Task: estimate the PET-MAD-S 1.6 (machine-learned potential) result for orthorhombic O2Ti3VZr2 (Imm2) (-3.6% [010] uniaxial strain, lateral dimensions fixed).
Answer: frequency of the lowest Γ-point optical mode (negative values denote imaginary frequencies) 125.6 1/cm

Q: What does HSE06 give for rhombohedral GdKTe2 (R-3m) (+0.8% [0001] uniaxial strain)?
A: The frequency of the lowest Γ-point optical mode (negative values denote imaginary frequencies) is 82.88 1/cm.

Task: estimate the r2SCAN result for trigonal ordered MgS0.5Te0.5 (P3m1) (at a pressure of 2 GPa).
Answer: frequency of the lowest Γ-point optical mode (negative values denote imaginary frequencies) 63.17 1/cm, average lattice thermal conductivity at 300 K 11.74 W m⁻¹ K⁻¹, κL perpendicular to c at 300 K 12.74 W m⁻¹ K⁻¹ and average lattice thermal conductivity of the isotopically pure crystal at 300 K 12.29 W m⁻¹ K⁻¹

Q: What does PBEsol give for tetragonal CMgScY2 (P4/mmm)?
A: The frequency of the lowest Γ-point optical mode (negative values denote imaginary frequencies) is 113.9 1/cm.

Task: estimate the PBEsol result for trigonal NPSe (P32).
Answer: frequency of the lowest Γ-point optical mode (negative values denote imaginary frequencies) 61.13 1/cm, mean clamped-ion dielectric constant 7.559, directionally averaged long-wavelength refractive index 2.749 and birefringence (ne − no) -0.004

Task: estimate the HSE06 result for tetragonal CoGeMg (P4/nmm) ((001) in-plane biaxial strain of +1.5%, no out-of-plane cell relaxation).
Answer: frequency of the lowest Γ-point optical mode (negative values denote imaginary frequencies) 146.4 1/cm

Task: estimate the HSE06 result for orthorhombic O6P2Pd (Pmna) (-1.5% [100] uniaxial strain).
Answer: frequency of the lowest Γ-point optical mode (negative values denote imaginary frequencies) 30.80 1/cm

Task: estimate the HSE06 result for orthorhombic CoTa5 (Cmmm).
Answer: frequency of the lowest Γ-point optical mode (negative values denote imaginary frequencies) 100.0 1/cm

Q: What does r²SCAN+D3(BJ) give for monoclinic Br2HgI2Pb (C2/m)?
A: The frequency of the lowest Γ-point optical mode (negative values denote imaginary frequencies) is 22.67 1/cm.

Q: What does HSE06 give for BaPb2SnTe4 (P4/mmm)?
A: The frequency of the lowest Γ-point optical mode (negative values denote imaginary frequencies) is -57.27 1/cm.

Q: What does r2SCAN give for monoclinic AcLaS2Se2Tl2 (P2/m) (+2.25% shear, axes [010] and [100])?
A: The frequency of the lowest Γ-point optical mode (negative values denote imaginary frequencies) is 18.36 1/cm, the mean clamped-ion dielectric constant is 6.374 and the directionally averaged long-wavelength refractive index is 2.525.

Q: What does r²SCAN+D4 give for tetragonal AlGaPoTe4 (I-4)?
A: The frequency of the lowest Γ-point optical mode (negative values denote imaginary frequencies) is 65.92 1/cm, the mean clamped-ion dielectric constant is 11.01 and the directionally averaged long-wavelength refractive index is 3.317.

Task: estimate the PET-OMAD-S (machine-learned potential) result for rhombohedral Al3AsIn2N4 (R3m).
Answer: frequency of the lowest Γ-point optical mode (negative values denote imaginary frequencies) 17.46 1/cm

Q: What does PET-OMat-S (machine-learned potential) give for monoclinic Au2BaSe2SiTe2 (C2) (fixed BaAg2SiSe2Te2 cell)?
A: The frequency of the lowest Γ-point optical mode (negative values denote imaginary frequencies) is 10.88 1/cm.

Q: What does r2SCAN give for Si5GeSn4 (I-4m2) (at 8 GPa)?
A: The frequency of the lowest Γ-point optical mode (negative values denote imaginary frequencies) is 52.28 1/cm.

Task: estimate the LDA result for I (P2/c) (+2% biaxial strain in the (001) plane, other dimensions held).
Answer: frequency of the lowest Γ-point optical mode (negative values denote imaginary frequencies) 39.87 1/cm

Task: estimate the r2SCAN result for orthorhombic Hf2NZr (Cmmm) (-1.2% [010] uniaxial strain).
Answer: frequency of the lowest Γ-point optical mode (negative values denote imaginary frequencies) 120.8 1/cm

Q: What does PET-OMAD-S+D3(BJ) (machine-learned potential) give for CuGaTe2 (P-4m2)?
A: The frequency of the lowest Γ-point optical mode (negative values denote imaginary frequencies) is 48.91 1/cm.

Q: What does r²SCAN+D3(BJ) give for rhombohedral I6KLaNa2 (R3)?
A: The frequency of the lowest Γ-point optical mode (negative values denote imaginary frequencies) is 31.45 1/cm, the mean clamped-ion dielectric constant is 3.307, the directionally averaged long-wavelength refractive index is 1.819 and the birefringence (ne − no) is 0.000.

Task: estimate the PBEsol result for tetragonal Pd2Ti (I4/mmm) (-1% [001] uniaxial strain).
Answer: frequency of the lowest Γ-point optical mode (negative values denote imaginary frequencies) 144.2 1/cm

Task: estimate the r2SCAN result for rhombohedral zinc metastannate (ZnSnO3) (R32).
Answer: frequency of the lowest Γ-point optical mode (negative values denote imaginary frequencies) 96.09 1/cm, average lattice thermal conductivity at 300 K 6.540 W m⁻¹ K⁻¹, κL perpendicular to c at 300 K 6.131 W m⁻¹ K⁻¹, phonon thermal conductivity along the c-axis at 300 K 7.359 W m⁻¹ K⁻¹ and average lattice thermal conductivity of the isotopically pure crystal at 300 K 6.615 W m⁻¹ K⁻¹

Task: estimate the PET-OMat-S (machine-learned potential) result for orthorhombic ordered SnSe0.6Te0.4 (Immm) (fixed Pb5Se3Te2 cell).
Answer: frequency of the lowest Γ-point optical mode (negative values denote imaginary frequencies) -73.64 1/cm

Q: What does PBEsol give for InVO4 (Cmcm) (+0.75% shear strain between [010] and [001])?
A: The frequency of the lowest Γ-point optical mode (negative values denote imaginary frequencies) is 101.7 1/cm.

Q: What does PBEsol give for tetragonal Ag3I4Li (I-42m) ((001) in-plane biaxial strain of +3%, no out-of-plane cell relaxation)?
A: The frequency of the lowest Γ-point optical mode (negative values denote imaginary frequencies) is 32.26 1/cm, the mean clamped-ion dielectric constant is 4.627, the directionally averaged long-wavelength refractive index is 2.151 and the birefringence (ne − no) is -0.019.